First-principles data

[DFT (PBE)] SiGe in Pm, (001) biaxial strain, ε = +2%: longest distance from Si to its first shell of neighbours = 2.475 Å, strain normal to the (001) plane = -0.618 %
[DFT (PBEsol)] Si₂N₂O in Cmc2₁, (010) biaxial strain, ε = -3%: longest distance from Si to its first shell of neighbours = 1.724 Å, strain normal to the (010) plane = 1.232 %
[DFT (PBEsol)] VMnSi₂ in P2₁, -2.4% uniaxial strain parallel to [010]: longest distance from Si to its first shell of neighbours = 2.927 Å, mean transverse strain = 0.641 %
[DFT (PBEsol)] α-ZrSi in Pnma, (001) biaxial strain, ε = -0.8%: longest distance from Si to its first shell of neighbours = 2.894 Å, strain normal to the (001) plane = 0.409 %
[DFT (PBE)] NiIrSi₂ in Pmn2₁: longest distance from Si to its first shell of neighbours = 2.751 Å
[DFT (PBE)] Pt₂MoSi₃ in Pmc2₁: longest distance from Si to its first shell of neighbours = 2.732 Å
[rev-vdW-DF2] Si₄C₃Ge in Pmm2: longest distance from Si to its first shell of neighbours = 2.442 Å
[r2SCAN meta-GGA] Ni₃PtTi₄Si₄ in Pm, (001) biaxial strain, ε = -2.4%: longest distance from Si to its first shell of neighbours = 2.676 Å, strain normal to the (001) plane = 1.715 %
[DFT (PBEsol)] Ti₃NbSi₈ in Pmm2: longest distance from Si to its first shell of neighbours = 3.090 Å
[DFT (PBE)] MoW₂GeSi₅ in Cm, (001) biaxial strain, ε = -0.75%: longest distance from Si to its first shell of neighbours = 2.706 Å, strain normal to the (001) plane = 0.278 %
[DFT (PBE)] Ge4Si in C2/m, -1.6% biaxial strain in the (100) plane: longest distance from Si to its first shell of neighbours = 2.426 Å, strain normal to the (100) plane = 0.763 %
[DFT (PBEsol)] SiO2 in P1, -3.6% biaxial strain in the (001) plane: longest distance from Si to its first shell of neighbours = 1.641 Å, strain normal to the (001) plane = 2.336 %